Relaxed structures from a DFT study of interstitial H near the interface of Si3N4 on the polar faces of Al0.25Ga0.75N

They can include metastable forms and reference structures, such as a clean host or a free molecule. Learned potentials proposed many of the starting structures, and made any amorphous part.

A periodic cell (Al20Ga55H22N146Si50, net moment 1 μB), relaxed in r2SCAN:
293
Lattice="11.4786 0 0 -0.4415 11.4701 0 -0.3003 -0.2072 23.7841" pbc="T T T"
H 7.273 10.322 0.015
N 10.203 1.205 0.474
N 0.045 6.636 0.537
N 9.177 4.412 0.677
N 6.993 1.984 0.778
N 3.838 2.721 0.83
N 0.75 3.532 0.835
N 6.093 5.031 0.763
N 2.138 8.892 0.84
N 10.554 9.682 0.823
N 4.306 11.082 0.772
N 3.106 5.806 0.94
N 8.305 7.373 0.913
N 5.249 8.045 0.903
N 1.645 0.444 0.996
N 7.469 10.426 1
Ga 8.743 2.504 1.237
Ga 10.14 7.859 1.327
Al 9.249 10.972 1.309
Ga 6.542 0.281 1.418
Ga 3.399 0.908 1.444
Al 0.383 1.711 1.361
Ga 5.695 3.196 1.392
Ga 10.952 4.883 1.395
Ga 7.838 5.576 1.44
Al 4.767 6.272 1.444
Ga 1.796 7.048 1.37
Al 0.84 10.176 1.376
Ga 2.582 4.101 1.453
Ga 6.991 8.635 1.537
Ga 3.908 9.331 1.491
N 8.792 2.519 3.247
N 9.229 10.942 3.227
N 0.359 1.759 3.269
N 10.967 4.849 3.307
N 10.105 7.845 3.287
N 0.864 10.081 3.302
N 6.53 0.21 3.366
N 3.495 0.958 3.382
N 5.664 3.325 3.351
N 2.578 4.059 3.4
N 7.827 5.551 3.363
N 4.827 6.332 3.366
N 1.738 7.114 3.367
N 6.95 8.616 3.445
N 3.901 9.324 3.416
Ga 1.686 0.444 3.915
Ga 10.096 1.244 3.94
Ga 7 2.017 3.927
Ga 9.204 4.29 3.947
Al 3.045 5.833 3.921
Ga 10.552 9.653 3.919
Ga 3.906 2.76 3.987
Ga 0.807 3.524 3.964
Al 6.09 5.06 3.97
Ga -0.03 6.613 3.988
Ga 8.335 7.346 3.972
Al 5.219 8.081 4.01
Al 2.138 8.861 3.986
Ga 7.458 10.437 3.965
Ga 4.349 11.144 4.032
N 3.001 5.846 5.846
N 1.696 0.463 5.886
N 10.099 1.23 5.891
N 6.99 1.96 5.898
N 3.898 2.753 5.927
N 0.777 3.547 5.917
N 9.255 4.303 5.897
N 6.109 5.045 5.854
N -0.028 6.561 5.938
N 8.338 7.363 5.908
N 5.194 8.132 5.889
N 2.166 8.856 5.889
N 10.54 9.655 5.872
N 7.425 10.458 5.916
N 4.372 11.132 5.982
Al 6.55 0.216 6.529
Ga 8.764 2.502 6.51
Ga 5.672 3.262 6.532
Ga 2.572 4.054 6.522
Al 10.985 4.805 6.52
Ga 7.876 5.56 6.494
Ga 4.777 6.322 6.515
Al 1.724 7.099 6.487
Ga 10.116 7.877 6.527
Ga 6.979 8.646 6.501
Al 3.895 9.368 6.52
Ga 0.834 10.147 6.546
Ga 9.214 10.917 6.538
Ga 3.455 0.966 6.56
Ga 0.387 1.74 6.555
N 6.539 0.217 8.432
N 10.995 4.792 8.415
N 7.829 5.555 8.429
N 1.729 7.098 8.377
N 6.947 8.627 8.444
N 3.924 9.331 8.409
N 3.424 1.003 8.522
N 0.42 1.702 8.525
N 8.76 2.504 8.451
N 5.634 3.286 8.489
N 2.614 4.008 8.481
N 4.83 6.317 8.473
N 10.109 7.913 8.469
N 0.849 10.194 8.518
N 9.215 10.916 8.489
Ga 9.202 4.314 9.027
Al 6.11 5.034 9.049
Ga -0.036 6.605 9.024
Ga 8.318 7.362 9.012
Al 5.224 8.092 9.027
Ga 10.09 1.237 9.107
Ga 6.983 2 9.091
Al 3.901 2.758 9.101
Ga 0.844 3.519 9.131
Ga 3.023 5.817 9.088
Ga 2.156 8.859 9.111
Ga 7.431 10.41 9.082
Ga 4.312 11.136 9.063
Al 1.721 0.455 9.167
Ga 10.562 9.695 9.188
N 9.196 4.314 10.949
N 6.13 5.003 10.941
N -0.015 6.644 10.946
N 8.345 7.383 10.92
N 5.212 8.089 10.913
N 3.905 2.766 11
N 2.967 5.843 11.035
N 7.433 10.413 11.043
N 4.265 11.051 11.003
N 1.689 0.455 11.092
N 10.071 1.297 11.051
N 7.041 1.982 11.061
N 0.82 3.496 11.13
N 2.182 8.808 11.078
N 10.56 9.756 11.206
Ga 10.969 4.869 11.524
Ga 6.467 0.169 11.588
Al 8.788 2.58 11.577
Ga 5.672 3.231 11.63
Ga 7.863 5.622 11.58
Ga 4.785 6.274 11.555
Ga 10.1 7.902 11.6
Ga 6.985 8.598 11.56
Al 3.93 9.269 11.606
Ga 3.478 0.97 11.71
Al 0.354 1.708 11.653
Al 1.672 7.072 11.675
Ga 2.606 4.059 11.782
Ga 9.133 11.027 11.755
Ga 0.946 10.118 11.868
H 0.229 1.509 13.23
H 3.721 1.125 13.287
N 6.095 0.011 13.419
N 8.943 2.947 13.383
N 10.794 5.203 13.45
N 6.979 8.284 13.447
N 8.075 5.772 13.495
N 5.008 6.112 13.452
N 1.395 7.154 13.546
N 9.992 7.819 13.493
N 4.058 8.696 13.554
N 5.577 3.145 13.725
N 2.954 4.278 13.655
N 9.023 -0.002 13.8
N 1.575 9.834 13.813
H 6.55 3.396 13.94
H -0.016 4.536 13.87
Si 9.148 4.567 13.932
H 4.261 9.63 13.949
Si 8.395 7.417 14.003
Si 5.488 7.622 14.041
Si -0.213 6.843 14.114
Si 4.556 4.659 14.211
H 0.446 2.652 14.292
Si 2.383 8.346 14.316
Si 5.606 1.346 14.447
H 9.323 10.973 14.352
Si 6.958 11.185 14.482
Si 8.84 1.723 14.563
N 0.552 3.392 15
N 7.262 1.387 15.143
Si 2.174 3.901 15.118
Si 0.897 10.607 15.107
N 1.526 0.809 15.373
N 10.671 10.65 15.527
N 9.203 4.322 15.6
N 3.371 2.742 15.706
N 8.462 7.857 15.71
N 4.659 0.467 15.768
N 10.096 1.839 15.765
N 5.686 7.658 15.753
N 6.588 10.179 15.786
N 4.71 4.84 15.943
N -0.383 6.793 15.865
Si 10.617 3.46 16.025
N 2.805 8.049 16.006
Si -0.1 0.81 16.133
Si 3.023 1.181 16.141
H 9.043 5.115 16.207
N 1.95 5.256 16.244
Si 7.034 8.59 16.293
Si 9.804 7.585 16.744
Si 4.368 7.933 16.747
N 1.284 10.025 16.749
Si 4.539 3.349 16.838
Si 5.268 10.867 16.776
H 6.427 2.073 16.924
Si 0.5 5.755 17.003
Si 3.443 5.398 17.052
Si -0.367 10.201 17.148
N 4.243 9.579 17.386
N 11.075 4.211 17.466
Si 2.506 9.169 17.458
N 5.7 2.373 17.58
H 6.811 6.046 17.689
N 2.595 1.356 17.789
N 10.295 8.917 17.785
N -0.147 0.318 17.856
N 9.399 6.434 17.938
N 6.854 0.124 18.028
N 4.054 6.705 17.951
N 7.083 8.769 18.006
N 3.493 4.008 18.053
H 2.045 0.616 18.198
N 0.606 6.75 18.44
H 8.756 2.138 18.478
Si 7.929 5.993 18.645
Si 7.371 10.362 18.732
Si 2.669 2.736 18.793
Si 10.063 3.886 18.905
Si 5.92 1.282 19.008
N 9.642 2.206 18.973
N 8.356 4.43 19.194
Si 10.568 6.513 19.222
N 2.107 8.854 19.195
Si 10.362 0.684 19.273
N 8.975 10.673 19.356
Si 10.107 9.297 19.486
Si 6.502 8.126 19.57
Si 4.273 6.282 19.673
N 4.984 -0.054 19.809
N 1.296 3.029 19.825
Si 1.605 7.274 19.794
N 10.929 4.979 19.931
N 3.807 2.309 19.983
N 5.425 4.908 20.018
N 2.563 5.864 20.129
N 7.499 6.862 20.099
N 4.895 7.926 20.124
N 6.4 2.482 20.23
N 9.899 7.772 20.167
N 6.64 9.756 20.171
Si 7.111 4.049 20.292
N 2.144 0.322 20.357
N -0.033 9.892 20.427
Si 1.126 4.657 20.466
Si 1.71 10.068 20.453
Si 3.774 0.745 20.648
Si 4.894 3.375 20.609
Si 4.785 9.741 20.654
Si 1.126 1.592 20.909
N 10.983 0.944 20.989
H -0.397 10.667 20.992
Si 8.696 7.376 21.32
N 0.705 7.375 21.416
H 0.168 8.243 21.378
N 3.149 9.88 21.524
Si 7.263 10.095 21.77
N 8.371 0.284 22.015
N 7.349 4.326 22.033
N 0.776 4.834 22.182
N 9.549 6.033 22.216
N 8.205 8.746 22.176
H 7.567 0.829 22.35
N 4.069 0.944 22.33
N 4.509 3.652 22.267
N 5.535 10.153 22.262
Si 9.812 1.258 22.363
N 1.664 2.295 22.4
N 10.108 3.04 22.378
H 5.473 6.148 22.392
Si -0.16 6.248 22.498
Si 8.959 4.409 22.685
Si 5.766 4.757 22.792
Si 4.05 10.829 22.803
Si 3.424 2.417 22.892
Si 0.369 3.356 22.893
H 0.767 10.865 23.183
H 1.902 8.679 23.601
H 10.221 9.46 23.581
H 7.949 7.328 23.686
H 4.978 7.898 23.667

A periodic cell (Al20Ga55H22N146Si50, net moment 1 μB), relaxed in r2SCAN:
293
Lattice="11.4786 0 0 -0.4415 11.4701 0 -0.3003 -0.2072 23.7841" pbc="T T T"
H 7.327 10.363 0.043
N 0.022 6.629 0.536
N 9.153 4.401 0.681
N 10.072 1.227 0.849
N 6.943 1.993 0.814
N 3.792 2.718 0.816
N 0.726 3.502 0.83
N 6.064 5.031 0.764
N 2.086 8.915 0.836
N 4.27 11.083 0.77
N 1.597 0.441 0.917
N 3.074 5.808 0.946
N 8.273 7.374 0.913
N 5.209 8.045 0.904
N 10.51 9.707 0.857
N 7.437 10.422 1.044
Ga 8.7 2.479 1.309
Ga 10.107 7.857 1.323
Ga 6.52 0.286 1.438
Al 0.265 1.731 1.442
Ga 5.658 3.204 1.404
Ga 2.537 4.101 1.446
Ga 10.923 4.863 1.39
Ga 7.82 5.568 1.435
Al 4.739 6.27 1.444
Ga 1.76 7.046 1.372
Al 0.778 10.142 1.441
Al 9.194 10.996 1.436
Ga 3.401 0.923 1.462
Ga 6.956 8.633 1.541
Ga 3.876 9.331 1.491
N 0.365 1.744 3.327
N 8.738 2.533 3.332
N 10.943 4.836 3.31
N 10.085 7.84 3.291
N 0.839 10.108 3.32
N 9.188 10.909 3.333
N 6.496 0.208 3.389
N 3.449 0.952 3.379
N 5.623 3.326 3.365
N 2.549 4.061 3.398
N 7.801 5.553 3.364
N 4.799 6.331 3.368
N 1.71 7.122 3.369
N 3.869 9.323 3.416
N 6.917 8.61 3.453
Al 3.019 5.833 3.92
Ga 1.665 0.452 3.994
Ga 10.059 1.245 3.957
Ga 6.96 2.02 3.96
Ga 3.872 2.767 3.995
Ga 0.787 3.527 3.987
Ga 9.173 4.296 3.972
Al 6.064 5.061 3.974
Ga -0.058 6.601 3.989
Ga 8.307 7.345 3.974
Al 5.191 8.076 4.014
Al 2.115 8.862 3.997
Ga 10.519 9.638 3.961
Ga 7.413 10.424 4.004
Ga 4.321 11.141 4.042
N 2.98 5.843 5.846
N 1.679 0.456 5.931
N 10.081 1.23 5.915
N 6.958 1.956 5.926
N 3.872 2.748 5.933
N 0.758 3.546 5.935
N 9.236 4.31 5.92
N 6.088 5.045 5.859
N -0.047 6.556 5.941
N 8.318 7.363 5.912
N 5.17 8.13 5.893
N 2.144 8.855 5.896
N 10.529 9.646 5.903
N 7.395 10.453 5.948
N 4.344 11.13 5.989
Al 6.524 0.213 6.548
Ga 8.741 2.502 6.518
Ga 5.648 3.263 6.542
Ga 2.552 4.053 6.533
Al 10.966 4.804 6.534
Ga 7.855 5.562 6.503
Ga 4.755 6.32 6.519
Al 1.704 7.093 6.491
Ga 10.096 7.867 6.54
Ga 6.957 8.639 6.514
Al 3.875 9.365 6.528
Ga 9.193 10.915 6.549
Ga 3.442 0.966 6.587
Ga 0.362 1.742 6.579
Ga 0.816 10.137 6.577
N 6.521 0.212 8.446
N 10.984 4.789 8.426
N 7.814 5.554 8.436
N 1.717 7.093 8.378
N 3.912 9.327 8.414
N 3.413 1 8.539
N 0.408 1.699 8.542
N 8.745 2.502 8.46
N 5.616 3.285 8.496
N 2.602 4.005 8.489
N 4.816 6.314 8.475
N 10.096 7.906 8.478
N 6.935 8.62 8.453
N 0.839 10.188 8.538
N 9.202 10.911 8.499
Ga 9.188 4.312 9.029
Ga -0.047 6.601 9.031
Ga 8.305 7.356 9.021
Al 5.213 8.088 9.032
Ga 10.075 1.233 9.114
Ga 6.968 1.997 9.093
Al 3.889 2.757 9.113
Ga 0.833 3.517 9.142
Al 6.097 5.032 9.054
Ga 3.012 5.813 9.091
Ga 2.148 8.85 9.118
Ga 7.417 10.405 9.086
Ga 4.298 11.13 9.078
Al 1.708 0.452 9.182
Ga 10.548 9.689 9.197
N 9.19 4.314 10.949
N 6.126 4.998 10.944
N -0.018 6.639 10.95
N 8.342 7.378 10.926
N 5.209 8.086 10.915
N 3.898 2.761 11.008
N 2.964 5.838 11.035
N 7.427 10.408 11.043
N 4.257 11.045 11.014
N 1.682 0.451 11.103
N 10.063 1.293 11.054
N 7.033 1.978 11.06
N 0.816 3.493 11.138
N 2.181 8.797 11.077
N 10.556 9.751 11.211
Ga 10.963 4.864 11.526
Ga 6.463 0.164 11.588
Al 8.779 2.579 11.569
Ga 5.667 3.226 11.63
Ga 7.857 5.618 11.586
Ga 4.782 6.272 11.553
Ga 10.098 7.897 11.602
Ga 6.983 8.595 11.562
Al 3.927 9.263 11.612
Ga 3.471 0.966 11.722
Al 0.345 1.705 11.657
Al 1.67 7.064 11.674
Ga 2.604 4.056 11.785
Ga 9.127 11.022 11.757
Ga 0.946 10.108 11.863
H 0.213 1.516 13.232
H 3.72 1.124 13.293
N 6.102 0.007 13.419
N 8.932 2.949 13.37
N 10.796 5.195 13.45
N 5.022 6.112 13.444
N 6.992 8.286 13.447
N 8.078 5.77 13.499
N 1.404 7.138 13.545
N 10.002 7.811 13.493
N 4.075 8.684 13.552
N 5.592 3.141 13.718
N 2.971 4.282 13.651
N 9.028 -0.01 13.784
N 1.615 9.816 13.784
H 6.568 3.39 13.922
H -0.01 4.531 13.865
Si 9.149 4.562 13.932
H 4.269 9.619 13.948
Si 8.404 7.415 14.004
Si 5.504 7.618 14.04
Si -0.205 6.834 14.112
Si 4.576 4.658 14.201
H 0.471 2.664 14.276
Si 2.402 8.326 14.307
H 9.337 10.968 14.329
Si 5.625 1.344 14.445
Si 8.849 1.718 14.541
Si 6.968 11.177 14.477
N 0.579 3.392 14.996
N 7.279 1.38 15.138
Si 2.198 3.905 15.116
Si 0.939 10.597 15.069
N 1.568 0.801 15.322
N 10.707 10.634 15.45
N 9.211 4.308 15.599
N 10.125 1.834 15.71
N 3.403 2.748 15.696
N 5.702 7.655 15.75
N 8.475 7.853 15.709
N 4.679 0.469 15.762
N 6.603 10.175 15.784
N 4.74 4.847 15.929
N -0.367 6.786 15.86
Si -0.07 0.8 16.048
Si 10.636 3.453 16.012
N 2.824 8.036 15.998
Si 3.047 1.184 16.118
H 9.059 5.105 16.203
N 1.977 5.254 16.247
Si 7.048 8.587 16.293
Si 9.82 7.578 16.738
Si 4.388 7.933 16.745
N 1.301 10.018 16.715
Si 4.581 3.355 16.821
Si 5.282 10.867 16.773
H 6.458 2.062 16.916
Si 3.476 5.402 17.043
Si 0.521 5.751 16.997
Si -0.359 10.194 17.084
N -0.387 4.22 17.447
Si 2.517 9.165 17.435
N 4.251 9.581 17.373
N 5.736 2.377 17.569
H 6.822 6.048 17.687
N -0.128 0.319 17.753
N 2.603 1.366 17.759
N 10.32 8.918 17.76
N 9.41 6.434 17.935
N 6.858 0.121 18.023
N 3.546 4.016 18.041
N 4.079 6.707 17.95
N 7.086 8.767 18.005
H 2.038 0.635 18.164
H 8.732 2.186 18.291
N 0.618 6.745 18.437
Si 7.937 6 18.645
Si 7.384 10.364 18.725
N 9.605 2.221 18.809
Si 2.722 2.745 18.762
Si 10.057 3.894 18.869
Si 5.932 1.286 19.007
Si 10.359 0.721 19.119
N 8.363 4.443 19.201
Si 10.579 6.509 19.221
N 2.121 8.847 19.175
N 8.999 10.688 19.284
Si 10.126 9.31 19.465
Si 6.519 8.131 19.572
Si 4.289 6.286 19.675
N 5.013 -0.071 19.817
N 1.371 3.067 19.791
Si 1.615 7.27 19.786
N 3.862 2.284 19.941
N 10.941 4.965 19.916
N 5.436 4.909 20.023
N 2.581 5.872 20.13
N 7.511 6.866 20.099
N 4.911 7.932 20.126
N 6.423 2.482 20.234
N 9.912 7.783 20.156
N 6.674 9.755 20.178
N 2.174 0.32 20.322
Si 7.122 4.054 20.296
N -0.017 9.906 20.429
Si 1.729 10.067 20.408
Si 1.144 4.661 20.462
Si 3.798 0.733 20.636
Si 4.912 3.37 20.603
N 11.019 1.017 20.725
Si 4.808 9.738 20.658
Si 1.144 1.616 20.799
H -0.366 10.773 20.856
Si 8.713 7.367 21.318
N 0.707 7.356 21.412
H 0.154 8.213 21.374
N 3.148 9.88 21.523
Si 7.295 10.089 21.783
N 8.45 0.243 22.014
N 7.336 4.327 22.038
N 0.774 4.794 22.182
N 9.551 6.007 22.203
N 8.221 8.727 22.19
N 4.062 0.939 22.325
H 7.671 0.86 22.268
Si 9.985 1.153 22.259
N 4.493 3.647 22.255
N 5.549 10.152 22.268
N 1.643 2.242 22.361
N 10.098 2.992 22.371
H 5.452 6.144 22.394
Si -0.165 6.215 22.491
Si 8.951 4.369 22.686
Si 5.752 4.754 22.79
Si 4.063 10.828 22.798
Si 3.407 2.414 22.871
Si 0.332 3.298 22.876
H 1.86 8.674 23.598
H 10.109 9.513 23.618
H 1.29 0.322 23.68
H 7.922 7.336 23.685
H 4.945 7.898 23.667

A periodic cell (Al20Ga55H22N146Si50, net moment 1 μB), relaxed in r2SCAN:
293
Lattice="11.4786 0 0 -0.4415 11.4701 0 -0.3003 -0.2072 23.7841" pbc="T T T"
H 7.293 10.397 0.046
N 0.032 6.626 0.534
N 10.074 1.24 0.729
N 9.149 4.412 0.694
N 6.942 2.003 0.812
N 3.819 2.73 0.832
N 0.723 3.502 0.831
N 6.071 5.047 0.765
N 2.091 8.927 0.836
N 10.521 9.723 0.844
N 4.278 11.089 0.779
N 1.607 0.484 0.886
N 3.078 5.819 0.939
N 8.285 7.391 0.916
N 5.214 8.054 0.91
N 7.432 10.438 1.045
Ga 8.698 2.493 1.309
Ga 10.124 7.88 1.32
Ga 6.509 0.298 1.449
Al 0.313 1.686 1.419
Ga 5.679 3.222 1.435
Ga 2.54 4.112 1.44
Ga 10.925 4.87 1.402
Ga 7.825 5.592 1.446
Al 4.74 6.283 1.449
Ga 1.767 7.068 1.372
Al 0.805 10.233 1.39
Al 9.197 10.999 1.406
Ga 3.341 0.905 1.455
Ga 6.96 8.646 1.542
Ga 3.874 9.341 1.499
N 0.342 1.759 3.318
N 8.744 2.538 3.321
N 10.945 4.849 3.315
N 10.09 7.853 3.287
N 0.843 10.11 3.307
N 9.195 10.932 3.306
N 6.5 0.221 3.395
N 3.464 0.967 3.389
N 5.633 3.341 3.38
N 2.55 4.068 3.392
N 7.804 5.565 3.371
N 4.801 6.34 3.37
N 1.715 7.128 3.368
N 3.874 9.333 3.422
N 6.922 8.622 3.454
Al 3.02 5.84 3.921
Ga 10.533 9.656 3.942
Ga 1.664 0.459 3.957
Ga 10.062 1.255 3.967
Ga 6.966 2.028 3.967
Ga 3.874 2.772 3.996
Ga 0.786 3.53 3.98
Ga 9.176 4.304 3.972
Al 6.069 5.077 3.983
Ga -0.053 6.616 3.989
Ga 8.315 7.359 3.975
Al 5.194 8.088 4.016
Al 2.112 8.875 3.99
Ga 7.422 10.438 3.997
Ga 4.321 11.154 4.045
N 2.983 5.85 5.847
N 1.68 0.466 5.915
N 10.08 1.237 5.919
N 6.963 1.966 5.93
N 3.875 2.759 5.936
N 0.761 3.554 5.932
N 9.238 4.316 5.92
N 6.092 5.055 5.866
N -0.045 6.565 5.941
N 8.322 7.372 5.913
N 5.174 8.138 5.895
N 2.146 8.862 5.894
N 10.529 9.656 5.893
N 7.4 10.461 5.944
N 4.349 11.138 5.994
Al 6.528 0.219 6.548
Ga 8.744 2.51 6.524
Ga 5.65 3.271 6.544
Ga 2.553 4.061 6.532
Al 10.969 4.812 6.532
Ga 7.859 5.571 6.505
Ga 4.757 6.329 6.521
Al 1.706 7.103 6.489
Ga 10.101 7.879 6.537
Ga 6.96 8.648 6.512
Al 3.876 9.372 6.527
Ga 9.197 10.921 6.549
Ga 3.44 0.973 6.578
Ga 0.368 1.747 6.572
Ga 0.819 10.149 6.565
N 6.524 0.218 8.447
N 10.985 4.795 8.425
N 7.817 5.56 8.438
N 1.719 7.1 8.379
N 3.914 9.332 8.416
N 3.414 1.006 8.537
N 0.411 1.705 8.54
N 8.747 2.508 8.465
N 5.619 3.291 8.499
N 2.603 4.011 8.49
N 4.818 6.32 8.479
N 10.099 7.914 8.477
N 6.937 8.627 8.454
N 0.84 10.195 8.534
N 9.205 10.916 8.5
Ga 9.191 4.318 9.031
Ga -0.045 6.607 9.03
Ga 8.308 7.363 9.021
Al 5.215 8.094 9.033
Ga 10.079 1.238 9.113
Ga 6.97 2.002 9.096
Al 3.89 2.762 9.111
Ga 0.835 3.521 9.14
Al 6.099 5.038 9.055
Ga 3.013 5.819 9.092
Ga 2.148 8.858 9.116
Ga 7.42 10.41 9.087
Ga 4.299 11.136 9.074
Al 1.711 0.458 9.18
Ga 10.552 9.695 9.195
N 6.128 5.002 10.946
N 8.344 7.381 10.928
N 5.211 8.089 10.918
N 3.9 2.765 11.008
N 9.192 4.316 10.952
N 2.965 5.842 11.037
N -0.017 6.643 10.95
N 7.429 10.41 11.045
N 4.258 11.048 11.013
N 1.686 0.456 11.105
N 10.065 1.296 11.056
N 7.034 1.979 11.063
N 0.817 3.496 11.138
N 2.182 8.802 11.078
N 10.558 9.755 11.213
Ga 10.964 4.867 11.525
Ga 6.464 0.165 11.589
Al 8.781 2.581 11.571
Ga 5.669 3.23 11.631
Ga 7.859 5.621 11.587
Ga 4.783 6.275 11.555
Ga 10.099 7.901 11.604
Ga 6.984 8.597 11.565
Al 3.928 9.266 11.611
Ga 3.477 0.97 11.719
Al 0.347 1.708 11.657
Al 1.671 7.069 11.674
Ga 2.605 4.059 11.785
Ga 9.129 11.025 11.757
Ga 0.948 10.113 11.865
H 0.216 1.516 13.234
H 3.747 1.13 13.295
N 6.099 -0.004 13.42
N 8.931 2.947 13.375
N 5.02 6.11 13.448
N 10.797 5.194 13.451
N 8.079 5.769 13.502
N 1.404 7.139 13.546
N 10.002 7.811 13.496
N 6.991 8.284 13.451
N 4.073 8.683 13.555
N 5.59 3.139 13.72
N 2.971 4.276 13.653
N 9.024 -0.012 13.789
N 1.612 9.818 13.792
H 6.566 3.385 13.929
H -0.009 4.529 13.865
Si 9.15 4.56 13.934
H 4.269 9.619 13.95
Si 8.405 7.413 14.007
Si 5.503 7.616 14.042
Si -0.204 6.832 14.112
Si 4.575 4.654 14.203
H 0.468 2.657 14.275
Si 2.401 8.327 14.309
H 9.332 10.965 14.333
Si 5.612 1.336 14.439
Si 8.842 1.715 14.543
Si 6.964 11.172 14.48
N 0.576 3.385 14.994
N 7.269 1.377 15.137
Si 2.196 3.897 15.116
Si 0.931 10.592 15.079
N 1.556 0.796 15.337
N 10.7 10.627 15.464
N 9.214 4.307 15.602
N 10.118 1.829 15.716
N 3.398 2.739 15.7
N 8.475 7.849 15.714
N 4.672 0.46 15.768
N 5.699 7.65 15.753
N 6.6 10.17 15.789
N 4.737 4.838 15.933
N -0.367 6.781 15.863
Si 10.636 3.446 16.012
N 2.82 8.033 16.002
Si -0.082 0.792 16.064
Si 3.04 1.177 16.125
H 9.065 5.105 16.206
N 1.976 5.245 16.248
Si 7.046 8.581 16.297
Si 9.822 7.573 16.741
Si 4.384 7.928 16.747
N 1.297 10.015 16.726
Si 4.577 3.345 16.822
Si 5.279 10.86 16.777
H 6.451 2.051 16.918
Si 3.473 5.393 17.044
Si 0.52 5.742 16.997
Si -0.363 10.188 17.098
Si 2.514 9.158 17.44
N 4.249 9.574 17.381
N -0.383 4.204 17.451
N 5.731 2.366 17.574
H 6.825 6.041 17.681
N -0.141 0.31 17.77
N 2.595 1.36 17.77
N 10.321 8.907 17.77
N 9.415 6.424 17.935
N 6.859 0.112 18.03
N 3.542 4.006 18.047
N 4.073 6.7 17.952
N 7.08 8.756 18.01
H 2.017 0.632 18.161
H 8.739 2.172 18.274
N 0.62 6.731 18.439
Si 7.939 5.995 18.641
Si 7.38 10.351 18.734
N 9.598 2.208 18.818
Si 2.731 2.732 18.775
Si 10.055 3.879 18.87
Si 5.937 1.277 19.011
Si 10.343 0.708 19.15
N 8.369 4.439 19.2
Si 10.581 6.494 19.222
N 2.118 8.836 19.182
N 8.991 10.668 19.298
Si 10.124 9.296 19.475
Si 6.517 8.119 19.578
Si 4.29 6.278 19.672
N 5.016 -0.078 19.824
N 1.399 3.048 19.846
Si 1.616 7.257 19.786
N 3.876 2.272 19.947
N 10.947 4.946 19.917
N 5.441 4.906 20.014
N 2.58 5.855 20.131
N 7.513 6.854 20.098
N 4.908 7.92 20.131
N 6.435 2.48 20.235
N 9.917 7.765 20.161
N 6.669 9.743 20.189
N 2.174 0.307 20.326
Si 7.135 4.052 20.298
N -0.02 9.889 20.444
Si 1.723 10.051 20.419
Si 1.147 4.655 20.464
Si 3.799 0.721 20.64
Si 4.929 3.367 20.586
Si 4.807 9.729 20.665
N 10.992 0.995 20.752
Si 1.096 1.569 20.755
H -0.378 10.748 20.886
Si 8.716 7.349 21.32
N 0.714 7.33 21.413
H 0.159 8.186 21.382
N 3.144 9.88 21.527
Si 7.289 10.063 21.8
N 7.337 4.337 22.04
N 8.432 0.207 22.075
N 4.525 3.659 22.245
N 0.787 4.758 22.184
N 9.562 5.992 22.204
N 8.215 8.7 22.194
H 7.64 0.816 22.308
N 4.078 0.931 22.328
N 5.54 10.128 22.276
Si 9.941 1.125 22.443
N 1.591 2.143 22.409
N 10.065 2.99 22.393
H 5.454 6.16 22.386
Si -0.152 6.197 22.5
Si 8.943 4.375 22.701
Si 5.773 4.779 22.795
Si 4.059 10.807 22.816
Si 3.553 2.419 22.915
Si 0.261 3.305 22.894
H 1.46 1.311 23.055
H 1.876 8.691 23.599
H 10.135 9.525 23.604
H 7.929 7.359 23.688
H 4.948 7.91 23.673
